Relaxed structures from a DFT study of interstitial Mg at the perfect screw dislocation in BN (F-43m)

They can include metastable forms and reference structures, such as a clean host or a free molecule. Learned potentials proposed many of the starting structures, and made any amorphous part.

The defect in the dipole's cell (B288MgN288, charge -1, net moment 1 μB), relaxed in r2SCAN:
577
Lattice="13.5706 -12.5353 1.2763 13.1723 12.5353 -1.2763 0 0 10.2107" pbc="T T T"
N 7.888 5.988 -0.606
B 9.38 6.494 -0.479
N 9.383 8.04 -0.458
N 10.881 3.881 -0.352
N 16.786 6.03 -0.357
B 18.265 6.564 -0.434
N 15.32 3.927 -0.274
B 12.359 4.414 -0.31
B 16.793 4.464 -0.331
N 12.352 5.978 -0.334
B 13.826 6.515 -0.31
N 13.819 8.079 -0.284
B 10.858 8.571 -0.34
B 15.287 8.619 -0.278
N 10.857 10.127 -0.253
N 13.874 1.819 -0.156
B 15.336 2.36 -0.193
N 15.269 10.187 -0.199
B 12.309 10.674 -0.169
N 12.467 -0.294 0.029
B 9.505 0.194 0.009
B 13.908 0.249 -0.02
B 25.107 0.22 0.005
B 2.743 0.284 0.024
N 8.15 -0.384 0.245
B 7.047 0.389 0.243
N 2.709 1.85 0.167
B 4.159 2.398 0.25
N 11.042 -2.4 0.251
B 20.712 0.504 0.274
N 4.16 3.95 0.338
N 19.946 -2.336 0.444
B 19.947 -3.895 0.5
B 8.082 -1.856 0.48
N 7.13 1.865 0.505
B 22.051 2.376 0.489
N 22.03 3.925 0.517
B 5.638 4.475 0.455
B 7.133 6.532 0.599
B 21.47 -1.862 0.743
N 20.558 1.939 0.739
B 6.574 -3.893 0.766
N 6.571 -2.33 0.815
B 8.65 2.33 0.792
N 8.643 3.89 0.763
B 19.01 4.496 0.81
N 10.127 5.964 0.844
N 19.01 6.046 0.795
N 5.087 -4.411 0.865
N 17.535 3.953 0.934
B 10.133 4.407 0.865
B 11.607 6.494 0.92
B 16.044 6.541 0.941
N 11.604 8.053 0.948
N 21.589 -0.386 0.956
B 17.548 2.387 1.015
N 13.105 3.901 0.998
B 14.578 4.438 0.993
N 14.569 6.004 0.966
N 16.035 8.107 0.965
B 13.072 8.593 1.003
B 3.553 -1.806 1.083
N 11.661 1.794 1.079
N 16.081 1.845 1.107
B 13.123 2.334 1.079
N 13.059 10.157 1.084
B 14.513 10.702 1.121
N 25.854 -0.295 1.248
B 16.096 0.275 1.244
N 10.286 -0.32 1.341
N 14.655 -0.269 1.297
N 18.958 -0.261 1.276
N 3.499 -0.234 1.253
B 11.713 0.221 1.264
B 22.93 0.189 1.266
B 0.547 0.252 1.295
B 4.922 0.324 1.332
B 14.697 -1.836 1.427
N 11.87 -10.74 1.472
B 13.32 -10.198 1.473
B 13.26 -3.94 1.547
N 13.243 -2.378 1.467
N 17.663 -2.355 1.538
B 10.295 -1.879 1.525
B 19.104 -1.782 1.512
N 4.907 1.879 1.524
N 13.303 -8.631 1.555
B 14.768 -8.093 1.559
N 14.761 -6.532 1.585
B 11.799 -6.032 1.633
B 16.234 -5.996 1.608
N 11.794 -4.474 1.604
N 16.223 -4.44 1.584
B 17.699 -3.908 1.622
N 22.821 1.777 1.592
B 10.334 -8.112 1.691
N 10.325 -6.553 1.71
N 8.834 -2.416 1.701
B 6.366 2.41 1.707
N 19.213 -6.513 1.754
B 8.827 -3.946 1.774
N 6.389 3.943 1.781
N 20.706 -4.453 1.867
B 21.261 4.46 1.883
N 7.888 5.988 1.947
B 7.329 -5.989 1.951
N 7.329 -4.434 1.959
B 22.204 -3.959 2.046
N 19.756 3.987 2.035
B 7.887 4.436 1.951
N 22.216 -2.428 2.114
B 19.749 2.473 2.148
B 9.38 6.494 2.073
B 18.265 6.562 2.12
N 9.383 8.04 2.096
B 4.338 -3.894 2.2
B 5.787 -1.792 2.248
N 9.427 1.776 2.227
N 10.882 3.881 2.199
B 12.359 4.414 2.242
B 16.794 4.463 2.224
N 12.352 5.978 2.218
N 16.787 6.028 2.196
B 13.826 6.515 2.243
B 10.858 8.571 2.213
N 4.319 -2.323 2.28
B 23.676 -1.886 2.304
Mg 20.504 0.341 2.312
N 18.286 1.871 2.303
B 10.898 2.313 2.28
N 15.321 3.926 2.279
N 13.819 8.079 2.268
B 15.287 8.619 2.274
N 10.857 10.127 2.301
N 13.874 1.818 2.397
B 15.336 2.359 2.362
N 15.269 10.186 2.353
B 12.309 10.674 2.384
N 1.303 -0.265 2.53
N 23.667 -0.327 2.501
N 5.697 -0.204 2.532
B 13.908 0.249 2.535
B 18.242 0.287 2.467
N 12.467 -0.294 2.582
N 16.831 -0.25 2.586
B 9.505 0.193 2.561
B 25.092 0.221 2.574
B 2.742 0.283 2.576
N 14.076 -10.715 2.709
B 15.528 -10.17 2.743
N 15.448 -2.359 2.748
B 12.496 -1.859 2.72
B 16.904 -1.824 2.739
N 2.708 1.85 2.72
B 11.099 -10.22 2.831
N 15.516 -8.608 2.825
N 14.006 -4.457 2.835
B 15.474 -3.923 2.827
N 11.042 -2.4 2.804
N 8.15 -0.384 2.797
B 7.047 0.389 2.795
B 4.158 2.397 2.803
N 11.083 -8.645 2.909
B 12.551 -8.116 2.865
B 16.984 -8.068 2.879
N 12.545 -6.552 2.888
N 16.981 -6.514 2.907
B 14.015 -6.019 2.862
B 11.048 -3.955 2.892
N 4.159 3.95 2.891
B 9.575 -6.026 3.033
B 18.463 -5.986 2.982
N 9.574 -4.479 3.008
N 18.456 -4.432 2.96
N 19.952 -2.365 3.024
B 8.082 -1.857 3.033
B 5.638 4.474 3.009
B 19.948 -3.91 3.057
N 7.13 1.864 3.058
B 21.984 2.379 3.106
N 22.025 3.928 3.076
N 8.085 -6.524 3.161
B 7.133 6.529 3.155
B 6.574 -3.894 3.319
B 21.476 -1.915 3.348
N 20.509 1.995 3.341
B 8.65 2.329 3.345
N 8.643 3.889 3.316
N 5.087 -4.412 3.418
N 6.571 -2.331 3.367
B 10.133 4.405 3.417
B 19.009 4.492 3.379
N 10.128 5.961 3.396
N 19.01 6.043 3.351
N 17.535 3.95 3.489
B 14.577 4.438 3.546
N 14.569 6.003 3.518
B 11.608 6.493 3.472
B 16.044 6.54 3.494
N 11.606 8.051 3.5
N 16.035 8.107 3.517
B 3.553 -1.807 3.635
N 11.66 1.794 3.631
B 13.122 2.333 3.632
B 17.544 2.381 3.587
N 13.105 3.9 3.551
B 13.074 8.592 3.555
N 13.062 10.156 3.635
N 21.544 -0.456 3.664
N 16.078 1.844 3.662
B 14.515 10.702 3.672
N 25.853 -0.295 3.803
N 3.499 -0.235 3.805
B 11.713 0.221 3.817
B 0.547 0.252 3.848
B 16.092 0.273 3.813
N 10.286 -0.32 3.894
N 14.651 -0.27 3.852
N 19.017 -0.293 3.879
B 22.881 0.177 3.873
B 4.922 0.324 3.884
N 11.863 -10.741 4.031
B 13.317 -10.199 4.029
N 13.243 -2.378 4.02
B 14.696 -1.838 3.982
N 13.301 -8.633 4.109
B 14.767 -8.095 4.113
N 14.76 -6.534 4.138
N 16.222 -4.442 4.137
B 13.26 -3.941 4.101
N 17.665 -2.361 4.097
B 10.295 -1.879 4.077
B 19.125 -1.846 4.126
N 4.906 1.878 4.076
B 10.33 -8.114 4.247
B 11.798 -6.033 4.186
B 16.233 -5.998 4.161
N 11.793 -4.475 4.157
B 17.697 -3.914 4.177
N 22.793 1.773 4.172
N 10.324 -6.554 4.263
N 19.212 -6.515 4.308
B 8.827 -3.947 4.327
N 8.834 -2.416 4.254
B 6.366 2.409 4.259
N 6.389 3.942 4.334
N 20.707 -4.46 4.426
B 20.411 0.052 4.35
B 21.249 4.459 4.446
B 7.328 -5.99 4.507
N 7.329 -4.435 4.512
B 7.887 4.434 4.504
N 7.889 5.983 4.501
B 22.211 -3.973 4.615
N 19.751 3.979 4.61
B 9.383 6.485 4.627
N 22.227 -2.453 4.692
B 19.766 2.424 4.675
N 16.786 6.028 4.749
B 18.264 6.561 4.675
N 9.389 8.024 4.651
B 4.338 -3.894 4.753
N 4.319 -2.324 4.832
B 5.787 -1.792 4.801
N 9.427 1.776 4.78
B 10.898 2.312 4.833
N 10.882 3.88 4.752
N 15.32 3.926 4.832
B 12.359 4.414 4.795
B 16.793 4.462 4.779
N 12.352 5.977 4.771
B 13.826 6.514 4.795
N 13.819 8.079 4.821
B 10.863 8.565 4.766
B 15.288 8.619 4.827
B 23.681 -1.892 4.864
N 13.872 1.818 4.95
N 18.285 1.861 4.856
B 15.334 2.359 4.917
N 10.866 10.121 4.854
N 15.27 10.187 4.905
B 12.316 10.672 4.936
N 1.306 -0.265 5.081
N 12.465 -0.294 5.135
N 16.83 -0.25 5.13
N 23.678 -0.328 5.064
N 5.697 -0.204 5.084
B 9.504 0.193 5.114
B 13.906 0.248 5.089
B 25.096 0.221 5.128
B 2.743 0.283 5.128
B 18.263 0.278 5.078
N 14.076 -10.715 5.262
B 15.528 -10.17 5.296
N 15.447 -2.359 5.301
B 12.495 -1.86 5.273
B 16.904 -1.82 5.296
N 8.15 -0.385 5.35
B 7.047 0.388 5.348
N 2.709 1.85 5.272
B 11.085 -10.223 5.388
N 15.516 -8.608 5.378
B 12.549 -8.118 5.419
B 16.984 -8.068 5.432
N 12.543 -6.553 5.441
B 14.014 -6.019 5.415
N 14.005 -4.458 5.388
B 11.047 -3.956 5.445
B 15.473 -3.921 5.38
N 11.041 -2.401 5.357
B 4.159 2.397 5.355
N 4.16 3.95 5.444
N 11.077 -8.648 5.464
N 16.981 -6.512 5.46
B 18.463 -5.984 5.535
N 18.457 -4.429 5.514
B 9.573 -6.028 5.587
N 9.572 -4.48 5.561
B 19.951 -3.906 5.616
N 19.947 -2.349 5.569
B 8.082 -1.857 5.586
N 7.13 1.864 5.611
B 21.997 2.349 5.638
N 22.015 3.913 5.631
B 5.638 4.474 5.561
N 8.082 -6.524 5.717
B 7.133 6.528 5.707
B 6.574 -3.894 5.872
N 6.571 -2.331 5.92
B 21.486 -1.873 5.928
B 20.413 0.398 5.916
N 20.508 1.939 5.916
B 8.651 2.329 5.898
N 8.643 3.888 5.869
B 19.011 4.486 5.928
N 19.009 6.043 5.906
N 5.087 -4.412 5.971
N 17.533 3.95 6.041
B 10.134 4.404 5.971
N 10.129 5.959 5.951
B 11.609 6.491 6.026
B 16.043 6.541 6.047
B 17.545 2.381 6.133
N 13.105 3.901 6.104
B 14.577 4.438 6.099
N 14.569 6.004 6.071
N 11.607 8.049 6.054
N 16.035 8.107 6.07
B 13.075 8.591 6.109
B 3.553 -1.806 6.187
N 11.66 1.794 6.184
N 16.076 1.844 6.214
B 13.122 2.334 6.185
N 13.065 10.155 6.189
B 14.517 10.702 6.225
N 21.56 -0.412 6.302
N 10.285 -0.321 6.447
N 14.651 -0.269 6.404
N 25.865 -0.295 6.352
N 3.5 -0.234 6.357
N 19.032 -0.219 6.398
B 11.712 0.221 6.37
B 22.896 0.192 6.427
B 0.554 0.252 6.398
B 4.923 0.324 6.436
B 16.096 0.272 6.363
B 14.696 -1.837 6.534
N 11.863 -10.741 6.584
B 13.317 -10.199 6.581
N 13.241 -2.379 6.572
N 17.675 -2.337 6.644
B 10.294 -1.879 6.63
N 4.907 1.879 6.628
N 13.301 -8.632 6.661
B 14.768 -8.093 6.665
N 14.761 -6.532 6.691
B 11.796 -6.035 6.739
B 16.235 -5.994 6.714
N 11.792 -4.476 6.71
N 16.225 -4.435 6.689
B 13.259 -3.941 6.653
B 17.704 -3.899 6.728
B 19.147 -1.776 6.664
N 22.808 1.779 6.725
B 10.324 -8.12 6.8
N 10.32 -6.558 6.817
N 8.833 -2.416 6.807
B 6.366 2.41 6.812
N 19.213 -6.515 6.86
B 8.826 -3.947 6.88
N 6.389 3.943 6.886
N 20.708 -4.46 6.975
B 21.247 4.451 6.994
B 7.326 -5.99 7.061
N 7.328 -4.434 7.065
B 7.887 4.435 7.057
N 7.888 5.986 7.053
B 22.215 -3.98 7.157
N 22.235 -2.467 7.224
B 19.762 2.408 7.223
N 19.753 3.971 7.16
B 9.382 6.489 7.181
B 18.265 6.563 7.226
N 9.387 8.03 7.203
B 4.337 -3.894 7.305
N 9.427 1.776 7.333
N 10.882 3.88 7.306
B 12.359 4.414 7.349
B 16.793 4.463 7.329
N 12.352 5.977 7.324
N 16.786 6.029 7.301
B 13.826 6.515 7.349
B 10.862 8.566 7.319
N 4.319 -2.323 7.385
B 23.693 -1.898 7.409
B 5.786 -1.791 7.354
N 18.281 1.873 7.409
B 10.898 2.312 7.386
N 15.319 3.927 7.385
N 13.819 8.079 7.374
B 15.288 8.619 7.38
N 10.866 10.121 7.405
N 13.872 1.819 7.502
B 15.336 2.359 7.468
N 15.27 10.187 7.459
B 12.317 10.672 7.489
N 1.31 -0.264 7.633
N 23.712 -0.331 7.602
N 5.697 -0.204 7.637
B 13.907 0.248 7.64
B 18.301 0.294 7.604
N 12.465 -0.294 7.687
N 16.84 -0.243 7.673
B 9.504 0.193 7.667
B 25.116 0.219 7.674
B 2.745 0.284 7.68
N 14.079 -10.714 7.813
B 15.529 -10.169 7.848
B 12.494 -1.86 7.825
B 16.907 -1.809 7.839
N 2.71 1.851 7.825
B 11.091 -10.221 7.94
N 15.517 -8.606 7.93
N 14.006 -4.456 7.94
B 15.475 -3.918 7.932
N 11.041 -2.401 7.909
N 15.449 -2.356 7.851
N 8.15 -0.384 7.902
B 7.047 0.389 7.9
B 4.159 2.398 7.907
N 11.078 -8.647 8.016
B 12.549 -8.117 7.971
B 16.984 -8.067 7.984
N 12.543 -6.553 7.993
N 16.982 -6.511 8.012
B 14.015 -6.018 7.967
B 11.047 -3.957 7.997
N 4.16 3.951 7.996
B 9.571 -6.03 8.14
B 18.463 -5.982 8.086
N 9.572 -4.481 8.114
N 18.457 -4.427 8.064
N 19.945 -2.351 8.102
B 8.082 -1.857 8.139
B 5.638 4.475 8.114
B 19.947 -3.902 8.159
N 7.13 1.864 8.163
B 21.994 2.331 8.163
N 22.012 3.907 8.18
N 8.081 -6.527 8.268
B 7.133 6.533 8.258
B 6.574 -3.893 8.425
B 21.462 -1.881 8.401
N 20.497 1.899 8.43
N 8.643 3.889 8.422
N 5.087 -4.411 8.523
N 6.571 -2.33 8.473
N 21.557 -0.417 8.529
B 8.651 2.33 8.45
B 10.133 4.405 8.524
B 19.011 4.491 8.471
N 10.128 5.962 8.504
N 19.01 6.045 8.455
N 17.534 3.954 8.594
N 14.569 6.004 8.624
B 11.608 6.493 8.579
B 16.043 6.541 8.599
N 11.606 8.051 8.607
N 16.035 8.108 8.623
B 3.553 -1.806 8.741
N 11.66 1.794 8.737
B 13.122 2.334 8.737
B 17.548 2.385 8.68
N 13.105 3.901 8.657
B 14.577 4.438 8.651
B 13.074 8.592 8.662
N 13.062 10.156 8.743
N 16.079 1.846 8.766
B 14.515 10.702 8.779
N 25.871 -0.296 8.904
N 3.5 -0.234 8.911
N 18.998 -0.244 8.911
B 11.713 0.221 8.922
B 22.895 0.166 8.899
B 16.101 0.275 8.905
B 20.405 0.386 8.914
N 10.286 -0.32 8.999
N 14.653 -0.268 8.953
B 0.557 0.252 8.952
B 4.922 0.324 8.99
N 11.871 -10.74 9.134
B 13.321 -10.197 9.133
N 13.242 -2.378 9.124
B 14.696 -1.835 9.084
N 13.303 -8.631 9.213
B 14.769 -8.092 9.217
N 14.762 -6.531 9.243
N 16.225 -4.435 9.241
B 13.26 -3.94 9.205
N 17.671 -2.342 9.193
B 10.294 -1.879 9.183
B 19.132 -1.784 9.188
N 4.907 1.879 9.181
B 11.796 -6.035 9.291
B 16.235 -5.994 9.266
N 11.792 -4.476 9.262
B 17.702 -3.9 9.279
N 22.806 1.776 9.258
B 10.323 -8.123 9.351
N 10.32 -6.559 9.369
N 19.213 -6.512 9.412
B 8.826 -3.946 9.432
N 8.834 -2.416 9.36
B 6.366 2.411 9.364
N 6.389 3.944 9.439
N 20.706 -4.452 9.525
B 21.257 4.457 9.537
B 7.328 -5.989 9.61
N 7.329 -4.434 9.617
B 7.887 4.437 9.609
B 22.206 -3.962 9.703
B 19.764 2.451 9.749
N 19.756 3.984 9.702
N 22.221 -2.437 9.762
B 4.337 -3.893 9.858
N 4.319 -2.323 9.938
B 5.787 -1.791 9.907
N 9.427 1.777 9.886
B 10.898 2.313 9.939
B 23.683 -1.889 9.954
N 18.294 1.874 9.961
N 23.695 -0.329 10.134
N 1.307 -0.265 10.189
N 5.697 -0.203 10.19
N 16.834 -0.243 10.223
B 18.289 0.286 10.151
N 14.081 -10.714 10.366
B 15.53 -10.169 10.401
N 15.447 -2.357 10.403
B 12.496 -1.859 10.378
B 16.901 -1.813 10.388
B 11.096 -10.224 10.484
N 15.517 -8.606 10.483
B 12.551 -8.117 10.522
B 16.985 -8.066 10.536
N 12.544 -6.552 10.545
B 14.015 -6.018 10.519
N 14.006 -4.456 10.493
B 11.048 -3.955 10.549
B 15.474 -3.92 10.484
N 11.08 -8.647 10.566
N 16.982 -6.511 10.565
B 18.464 -5.982 10.639
N 18.458 -4.425 10.616
B 9.574 -6.027 10.691
N 9.573 -4.479 10.666
N 8.085 -6.524 10.818
